Computed values

r2SCAN meta-GGA predicts that cubic neodymium magnesium silicide Nd₆Mg₂₃Si [Fm3̄m] has an atomic volume of 25.4 Å^3/atom.
r2SCAN meta-GGA gives orthorhombic intermetallic PdPt₂Ag₁₂Au₂₁ [Pmmm] a compression modulus of 142 GPa.
r2SCAN meta-GGA gives the (100) surface plane of monoclinic zinc beryllium telluride Zn₂Be₃Te₅ [P2₁] a surface energy σ of 0.34 J m-2.
r2SCAN meta-GGA predicts that monoclinic Tl₄In₂Cr₃HfTi₂Se₁₆ [C2] has an atomic volume of 27.2 Å^3/atom.